Calculated properties

Task: estimate the DFT-r2SCAN result for an additional N atom in a-MoN (in one cell, at the highest saddle of the easiest endless path, with nearby atoms Mo 1.86, Mo 2.03, Mo 2.26 Å away, without zero-point energy) (remark: not checked against measurements; the glass itself settled at a saddle, which makes this unsure; a most stable site has a host atom moved to another place, and a lower one may have been missed; one hop may have a higher saddle; the chain of hops may not join up in DFT; exchange with the host's own atoms wasn't searched, and may be easier; for H in metallic glasses such barriers are mostly above the measured ones; a learned potential made the glass).
Answer: activation energy of diffusion 2.50 eV

Task: estimate the RPBE on rescaled r2SCAN geometries result for an additional O atom in a-WN (mean over cells, without zero-point energy) (remark: not checked against measurements; the glass itself settled at a site, which makes this unsure; one hop may have a higher saddle; an unconverged hop may be higher; leaves out a cell with no converged saddle; for H in metallic glasses such barriers are mostly above the measured ones; a learned potential made the glass).
Answer: activation energy of diffusion 2.03 eV

Task: estimate the DFT-r2SCAN result for an additional F atom in a-Ta₄N₅ (in one cell, at the highest saddle of the easiest endless path, with nearby atoms Ta 2.01, Ta 2.09, N 2.18, Ta 2.31 Å away, without zero-point energy) (remark: not checked against measurements; a most stable site has a host atom moved to another place, and a lower one may have been missed; an unconverged hop may be higher; for H in metallic glasses such barriers are mostly above the measured ones; a learned potential made the glass).
Answer: activation energy of diffusion 2.67 eV

Task: estimate the PBEsol on rescaled r2SCAN geometries result for an additional Cl atom in a-WN (in one cell, at the highest saddle of the easiest endless path, with nearby atoms W 2.18, N 2.28, W 2.41, W 2.68 Å away, without zero-point energy) (remark: not checked against measurements; a most stable site has a host atom moved to another place, and a lower one may have been missed; for H in metallic glasses such barriers are mostly above the measured ones; a learned potential made the glass).
Answer: activation energy of diffusion 4.68 eV

Q: What does DFT-r2SCAN give for an additional H atom in a-Ti₄₂Si₈N₅₀ (mean over cells, without zero-point energy) (remark: not checked against measurements; the glass itself settled at a site, which makes this unsure; for H in metallic glasses such barriers are mostly above the measured ones; a learned potential made the glass)?
A: The activation energy of diffusion is 1.86 eV.